Simulation summary

DFT (r2SCAN) predicts that HfNbIr4B4 [P1] has a volume per atom of 11.8 Å^3/atom. DFT (PBE) predicts that KBiHf2O6 [P21/m, #11] has a magnetization M of 0.00 μB/atom. DFT (PBE) predicts that Eu9O8Cl2 [R-3m, #166] has a volume per atom of 18.5 Å^3/atom. DFT (PBE) gives Ca2FeH6 [Fm-3m, #225] a ρ_calc of 2.73 g/cm³, an E_compound − E_competing phases of -168 meV/atom and a cohesive energy Ec of 3.03 eV/atom. hybrid DFT (HSE06) gives NaLiBa2F6 [P21/c] a calculated minimum vertical gap between the valence and conduction bands of 9.02 eV. r2SCAN+rVV10 gives Na3VO4·3H2O [R3, #146] a ρ_calc of 2.54 g/cm³, an E_compound − E_competing phases of -28 meV/atom and a cohesive energy Ec of 4.19 eV/atom. DFT (r2SCAN) gives orthorhombic LiBH4 a ρ_calc of 0.70 g/cm³, an E_compound − E_competing phases of -63 meV/atom and a cohesive energy Ec of 3.23 eV/atom. Experiment gives it a density of 0.666 g/cm³. r2SCAN+rVV10 gives RbInBr2 [Pnma] a calculated minimum vertical gap between the valence and conduction bands of 3.29 eV.